Crystal, Symmetry, System, Functional, Remark, Result
MnGa2, No. 2, -, r²SCAN, -, mean formation energy of a set of vacancies 0.82 eV
ordered In0.5Ga1.5O3, No. 2, Ga_i, a hydrogen-like model (on r²SCAN's band mass), a hydrogen-like estimate, donor ionisation energy (EC − ED) 0.03 eV
La4Au3Ge, No. 25, -, r²SCAN, the magnetic order is undecided, max. atomic moment 0.05 Bohr magnetons; spontaneous magnetization 0.02 T; spin polarization ratio at the Fermi energy (absolute value) 2 %; ferromagnetic stabilization energy relative to the lowest competing magnetic order 1 meV per magnetic atom
Cs4MnF6, No. 167, -, r²SCANh, -, computed E_gap 3.97 eV
Mg2Au5Ga, No. 55, -, r²SCAN, -, heat of formation -0.39 eV atom⁻¹
Ti9C2O4, P-3c1, (01-11) surface, r²SCAN, -, specific surface energy 2.17 J m⁻²
B2 GdZn (211) surface, -, -, r²SCAN, -, specific surface energy 1.17 J m⁻²
Zn2GeO4, No. 148, -, HSE, -, "minimum vertical separation between the two lowest conduction bands near the CBM (HSE06, up to 5 eV) 2.78 eV"
BaAg2GeTe4, I222, -, r²SCAN, -, bulk modulus B 26 GPa
AgZn2GaSe4, No. 121, -, "the study of doping limits (r²SCAN, against HSE06's band edges)", -, depth of the n-type pinning level below the bottom of the conduction band 0.42 eV; p-type Fermi level limit above Ev 0.39 eV
Ca3Co2O7, Cmc21, -, r²SCAN, -, heat of formation -2.18 eV atom⁻¹
ordered Y2Hf1.875Ti0.125O7, No. 166, -, HSE, -, computed E_gap 4.76 eV